Computed values

Calculations on an In atom (bonded to 5 O at 2.09 to 2.28 Å) in amorphous In-Ga-Zn-O (In:Ga:Zn = 3:1:1) (pristine structure from quench run 3) with HSE06 on r2SCAN geometries (remark: such values missed their lab check, which had only other elements; a learned potential made the glass) yield a quadrupole coupling constant C_Q of ¹¹⁵In of -145 MHz.

With rev-vdW-DF2//r2SCAN+rVV10, we obtain for an inhibitor layer of ethanol (bound by EtOH + OH* → C2H5O* + H2O) on amorphous Al2O3 with 7.2 OH per nm² (1.11 nm² cell) (remark: r2SCAN+rVV10 missed its lab check on layers' densities and losses; one patch of a glass that a learned potential made; the slab has a lower form) a reaction energy per additional molecule on increasing the coverage from 5.4 to 6.3 nm⁻² of 0.45 eV.

Calculations on gaseous CoF (name: cobalt monofluoride) with B2GP-PLYP-D3(BJ)//ωB97X-D3(BJ) (remark: not checked against measurements) yield a first VDE of the corresponding monoanion of 1.68 eV.

With rev-vdW-DF2, we obtain for the reaction Ir(CH2CHCH2)(CO)3* + H* → Ir(CO)3* + CH3CHCH2* on Ir(111) (remark: this method missed its lab check; a bond is so stretched that an adsorbate may be little more than its pieces; a ligand is bound by another atom than usual; the saddle is only one stage's, and another may be higher; a lower path, on which other bonds change too, may exist; the barrier may be far too high, as the path may not begin at the reactant's lowest pose; DFT didn't follow the whole path) an activation energy relative to the separately adsorbed reactants of 1.84 eV.

Calculations on one Bi atom on a free-standing trigonal-prismatic (1H) WS₂ monolayer missing one S atom from its upper face with HSE06+rVV10 on r2SCAN+rVV10 geometries (remark: the same calculation in r2SCAN+rVV10 missed its lab check) yield a binding energy at the most stable site, relative to the free atom (positive = bound) of 3.12 eV, an energy of the transition state for crossing the sheet, with the free atom as zero of 6.21 eV, an energy of the lowest-energy site referenced to the adatom on the pristine sheet of -2.80 eV and a transition-state energy for passing through the sheet, relative to an adatom on the pristine sheet of 6.53 eV.

With PBEsol ΔSCF on r2SCAN+rVV10 geometries, we obtain for an F atom (bonded to Si of the surface) of reacted hexafluorobutadiene (split into C5H3F5 (with CH3 from the slab, with no bond to the surface) and F (on Si)) on amorphous SiO2 with 4.1 Si-CH3 per nm² (coverage 0.69 per nm²) (remark: not checked against measurements; one small patch, and a learned potential made the glass; other products may be lower) a ΔBE(F 1s) vs. F bonded to C at 1.35 Å in C₄F₆(g) of -1.43 eV.

Calculations on a pair of neutral Cs and Re atoms in vacuum (lowest-energy electronic solution found, vs. two non-interacting atoms) with scalar-relativistic r2SCAN (remark: not checked against measurements) yield a pair potential V(r) at r = 0.4 Å of 8702.1 eV, a pair potential V(r) at r = 0.45 Å of 6031.3 eV, a pair potential V(r) at r = 0.5 Å of 4331.1 eV, a pair potential V(r) at r = 0.6 Å of 2398.3 eV, a pair potential V(r) at r = 0.7 Å of 1382.8 eV and a pair potential V(r) at r = 0.8 Å of 822.0 eV.

Calculations on a freestanding Hf₀.₅Zr₀.₅O₂ membrane with (011) faces and 12 cation layers, derived from the polar oIII polymorph (Pca2_1) (3 H₂O adsorbed per side and 1 H⁺ moved to the negative side from the positive side for every 37 Å², alternately stacked Hf and Zr planes, polar direction parallel to c) with r2SCAN+rVV10 (remark: not checked against measurements) yield a mean Bader charge of H2O bound to no cations (at the polarization's negative face) of 0.00 e, a ⟨d(M–H₂O)⟩ for H₂O bound to 1 cation on the P− face of 2.25 Å and a mean net charge from Bader analysis of H₂O with 1 cation neighbour on the polarisation's negative face of 0.02 e.

Calculations on an interstitial N2 molecule in amorphous InGaZnO4 of low density (4.75 g/cm³) (at a site beside a void where it rests at charge 0 as an N2 molecule, with N bonded to no metal, and N bonded to Zn at 2.39 Å, Fermi level at the conduction band minimum, against N2 gas) with HISS (remark: a learned potential made the glass; not checked against measurements; without dispersion; one site in one model) yield a formation energy in charge state 0 of -0.13 eV.

With ωB97M-V//r2SCAN+rVV10, we obtain for the ligand transfer F* + SiCl2(CH3)2 → Cl* + SiFCl(CH3)2, which hands Cl to a top Al atom (originally bonded to 5 F) on a-AlF₃ (1.39 nm² slab cell) (remark: not checked against measurements; one site of one small amorphous model) a pre-reaction adsorption energy, negative for a bound state of -1.10 eV, an energy of reaction between the separated reactants and the separated products of -0.16 eV, an energy of the adsorbed product state with respect to the separated reactants of -0.60 eV and an energy change on desorption of the gaseous product of 0.44 eV.

Calculations on hcp Ru(11-20) roughened by a compact island of about half a monolayer of its own atoms (A = 80 Å² per surface cell) with LAK + Boltzmann transport (remark: the same calculation in r2SCAN missed its lab check) yield a diffuse scattering fraction 1 - p (0 for specular scattering) of 0.773, a surface-scattering contribution to the resistivity–thickness product per surface, thick-film limit, averaged over current directions of 5.93 μΩ cm nm, a (ρ_film − ρ_0)·t/2 for a thick film with two identical surfaces, j ∥ [0001] of 3.42 μΩ cm nm and a (ρ_film − ρ_0)·t/2 for a thick film with two identical surfaces, j ∥ [11̄00] of 8.44 μΩ cm nm.

With LAK on r2SCAN geometries, we obtain for an O atom (bonded to 2 In and 1 Ga; 3.83 Å from the defect) at an O vacancy holding two H (charge 0; as two H on metals; the missing O was bonded to 1 In, 1 Ga and 2 Zn; nearest metals Zn at 1.9 Å, Ga at 1.9 Å, Zn at 2.2 Å, In at 2.8 Å and Ga at 3.4 Å) in amorphous In-Ga-Zn-O (In:Ga:Zn = 3:1:2) (remark: such values missed their lab check; a learned potential made the glass) a ¹⁷O C_Q of 5.23 MHz.

Calculations on (CH₃)₃CN/NbSi₂(101̄2) adlayer system with Si termination (slab cell with a surface area of 2.05 nm²) with optB88-vdW//rev-vdW-DF2 (remark: not checked against measurements) yield a ΔE_f per adsorbate at θ = 3.9 nm⁻² (ref. CH₄(g), NH₃(g), H₂(g)) of 1.99 eV.

Calculations on WF6 adsorbed on Co(0001), with a full layer of H in fcc hollows (coverage 1.19 per nm², intact) with vdW-DF2 (remark: not checked against measurements) yield an electronic adsorption energy ΔE_ads, exothermic negative of -0.37 eV.

Calculations on AlCl3 adsorbed on hydroxylated MgO(111), with 13.1 bridging OH per nm² (coverage 1.09 × 10¹⁴ cm⁻², molecular state) with rev-vdW-DF2//r2SCAN+rVV10 (remark: not checked against measurements) yield an adsorption energy referenced to half a gas-phase Al₂Cl₆ molecule of -2.05 eV.

With scalar-relativistic r2SCAN, we obtain for a pair of neutral Y and La atoms in vacuum (lowest-energy electronic solution found, vs. two non-interacting atoms) (remark: not checked against measurements) a pair potential V(r) at r = 0.35 Å of 8411.7 eV, a pair potential V(r) at r = 0.4 Å of 5765.4 eV, a pair potential V(r) at r = 0.45 Å of 4133.1 eV, a pair potential V(r) at r = 0.5 Å of 3063.1 eV, a pair potential V(r) at r = 0.6 Å of 1757.2 eV and a pair potential V(r) at r = 0.7 Å of 1023.2 eV.

Calculations on an unsupported (1̄11) nanosheet comprising 6 cationic layers of m-HfO₂ (P21/c) (unpassivated, 44 Å² cell containing 1 Be_Hf and 1 oxygen vacancy, dopants in the first cation layer at the surface) with r2SCAN+rVV10 (remark: this method missed its lab check) yield a segregation energy from the film's middle (negative if favorable) of -2.266 eV per Be.

Calculations on the sixth intermediate in the aqueous cleavage of the Si-N bond of Si(NH2)3-NHSi(NH2)3 (a cluster model of silicon nitride) by HF with H3O⁺ (3 further explicit waters, etchant at 1 mol/L, its parts already together, associative path; at this point: adduct) with B3LYP-D4/C-PCM yield a Si–N distance to the leaving group of 1.936 Å.

Calculations on near-interface Si dangling bond (back bonds: 2 N, 1 O) in Si₂N₂O on Si(001) (3.5 Å into the amorphous Si2N2O from interface 1, total charge 0, reaction: Si• + HCl → Si-Cl + H) with LC-ωPBE (remark: one path at one site in one model; an end point may not be fully relaxed; the products have a lower arrangement; not checked against measurements) yield an E_FS − E(DB⁰) − E(HCl, gas) of 1.22 eV.

Calculations on selenium-site fluorine (FSe) in rhombohedral indium monoselenide (3a site, CN = 3 (In), d_avg = 2.65 Å) with G₀W₀@r2SCAN + r2SCAN+rVV10 relaxation energies (remark: not converged with the cell's size; not checked against measurements) yield a trap level E_t − E_v (1+/1-) of 1.02 eV.

With r2SCAN+rVV10, we obtain for the band of the Ge-Cl stretch of Cl bonded to Ge (one mode per cell) at the reacting site before the step H* + Cl* → HCl(g) (at neighbouring atoms of two dimers in one row (Si-H and Ge-Cl)) on (2×1)-reconstructed Si(001) with all other surface sites left bare (2.4 nm² per periodic cell) (remark: not checked against measurements; this method's intensities are noisy on Si and Ge, and weak ones by twofold or more) an IR intensity per cell with the field normal to the surface of 18 km/mol.

Calculations on thermal ALD of MoSi2 on Si-terminated tetragonal MoSi2(112) from Mo(N(CH3)2)4, then SiH4 (doses: 10 Pa for 2 s then 100 Pa for 10 s, with 5 s purges) with a mean-field microkinetic model on RPBE//rev-vdW-DF2 (worse than guessing on published processes) (remark: this model missed its lab check; growth from the precursor alone may be false; the model has no sink for the precursor's carbon, so any that stays limits growth; no growth of MoSi2; that may be false, as this functional puts deposition too far uphill) yield a net Mo growth per cycle at 400 °C of 0.00 atoms/nm² and a net Si growth per cycle at 400 °C of 0.00 atoms/nm².

With optB88-vdW//rev-vdW-DF2, we obtain for Ta((CH3)3CN)(NH3) adsorbed on N-terminated ε-TaN(10-11) (remark: the same calculation in rev-vdW-DF2 missed its lab check) a formation energy referenced to solid Ta and gas-phase CH₄, NH₃ and H₂ of 0.30 eV.

Calculations on a vacancy–hydrogen defect pair (V_{O}–Hᵢ) in rutile tin dioxide (charge +1, C2v symmetry, local vibrational mode: the 3rd highest of 3) with r2SCAN (remark: the H fills the vacancy; may lie within the host's longitudinal optical band) yield a fractional contribution of the defect's hydrogen atom to the kinetic energy of the mode of 0.94 and an angle of the mode eigenvector to the crystallographic c axis at the defect's hydrogen atom of 90 °.

Calculations on gaseous BMe(NEtMe) (name: (ethylmethylamido)(methyl)boron) with ωB97M-V//ωB97X-D3(BJ) yield a B 2p contribution to the orbital from which the electron is removed in vertical ionisation of 57 %, a B 2s contribution to the orbital from which the electron is removed in vertical ionisation of 18 %, a C 2p contribution to the orbital from which the electron is removed in vertical ionisation of 7 %, a H 1s contribution to the orbital from which the electron is removed in vertical ionisation of 7 %, a fraction of the vertically ionized orbital outside the occupied free-atom shells of 6 % and an rms radius of the orbital vacated by ionization without geometry relaxation of 1.6 Å.

Calculations on the decomposition of adsorbed Al(Me-amd)(C₂H₅)₂ to surface-bound Al(Me-amd)(C₂H₅) and C₂H₅ fragments over Al/Ni-terminated NiAl(110) (Me-amd: N,N'-dimethylacetamidinate) with harmonic transition-state theory on RPBE//rev-vdW-DF2 (remark: the reactant is unbound in this method, so this means little) yield a log10 of the rate constant of the forward reaction in s⁻¹ at 200 °C of 10.4, a log10 of the rate constant of the forward reaction in s⁻¹ at 300 °C of 10.9 and a log10 of the rate constant of the forward reaction in s⁻¹ at 400 °C of 11.3.

Calculations on In₂O₃ (space group Ia-3) with 6.25% of the In atoms replaced by Y (1.9×10²¹ cm⁻³) (ordered array of neutral impurities, 6 nearest-neighbor O, pure host's r2SCAN lattice, local symmetry 2, spin-orbit coupling neglected) with r2SCAN (remark: not checked against measurements; another form is close in energy, and other methods may prefer it) yield a conduction band velocity renormalization v/v_undoped at the nominal Fermi level for one electron per dopant (corrected for Brillouin-zone folding) of 0.99, a spectral weight of the unfolded conduction band at the level corresponding to one electron per dopant of 95 %, a projection of the conduction band onto Y atoms at the Fermi energy for one electron per dopant atom of 1.3 % and a percentage contribution of the replaced atom to the undoped conduction band, at the level it would fill to if each dopant gave one electron of 3.4 %.

Calculations on Al₃Ru₂ in No. 139 (structure type Os₂Al₃, tensile axis ∥ [100], other σ_ij = 0) with PBEsol yield a tensile stress (true) at 1% extension of 2.57 GPa, a tensile stress (true) at 2.5% extension of 6.13 GPa, a tensile stress (true) at 5% extension of 11.5 GPa, a tensile stress (true) at 7.5% extension of 16.1 GPa, a tensile stress (true) at 10% extension of 19.6 GPa and a tensile stress (true) at 11.2% extension of 20.6 GPa.

Calculations on the reaction RuCl₂(CO)(g) + e⁻ → RuCl(CO)(g) + Cl⁻(g) with PBE0-D3(BJ)//ωB97X-D3(BJ) (remark: not checked against measurements; a ground state's spin is unsure) yield a thermochemical onset at 0 K of -0.09 eV.

Calculations on the gas-phase reaction ZnMe(NHtBu) → ZnMe(NH2) + Me2C=CH2 with transition-state theory on ωB97M(2)//PBE0-D3(BJ) (remark: not checked against measurements) yield a log10 k∞ (s⁻¹) at 200 °C of -17.3, a log10 k∞ (s⁻¹) at 300 °C of -11.9 and a log10 k∞ (s⁻¹) at 400 °C of -8.2.

Calculations on the SiFCH₃* ⟶ CH₃* + SiF* dissociation on the mixed Ru/Si-terminated (110) facet of RuSi (CsCl type) with RPBE//rev-vdW-DF2 (remark: not checked against measurements) yield a reaction energy at infinite separation of the adsorbed species of 0.88 eV.

With ωB97X-D3(BJ), we obtain for gaseous W(OB(OSiH3)2)Cl4 a magnitude of the dipole moment of 3.14 D.